First-principles data

| crystal | space group | functional | remark | E_form [eV/atom] |
|---|---|---|---|---|
| TiV2NbSi8 | Pmm2 | MACE-MPA-0 (machine-learned potential) | - | -0.41 |
| KLaSn2O6 | Fm-3m | r2SCAN | - | -2.28 |
| PtPd2NiSi4 | Pm | r2SCAN | doubtful: it includes the strain energy of another functional's geometry | -0.53 |
| Ba3ZrSn2O9 | P4/mmm | PBEsol | - | -2.67 |
| In3GaSb4 | Cm | PET-OMat-S (machine-learned potential) | - | -0.11 |
| Cd3Zn3S5Se | Cm | PET-OMat-S (machine-learned potential) | - | -0.70 |
| LaAlS3 | I-4m2 | PBE | - | -1.50 |
| W2TeO9 | Cmmm | PBE | doubtful: it includes the strain energy of another functional's geometry | -1.64 |